DFT results

Calculations on Ni6FeGe in P4/mmm, No. 123 (under uniaxial strain of +1.6% in the [001] direction, other dimensions fixed) with MACE-MPA-0 (machine-learned potential) yield an energy relative to the unstrained cell of 2.239 meV/atom and a uniaxial stress, positive in tension of 3.891 GPa.
Calculations on SnGe in Amm2 (-1% uniaxial strain along [100]) with PBEsol (remark: doubtful) yield an energy relative to the unstrained cell of 1.004 meV/atom.
Calculations on Co9WVTi in R3m, No. 160 ((11-20) biaxial strain, ε∥ = -3.6%, ε⊥ = 0) with r2SCAN (remark: doubtful) yield an energy relative to the unstrained cell of 64.17 meV/atom.
With MACE-MPA-0 (machine-learned potential), we obtain for Ti2HfVN4 in R3m (-3% biaxial strain in the (0001) plane) an energy relative to the unstrained cell of 22.05 meV/atom and a mean in-plane stress, positive in tension of -12.00 GPa.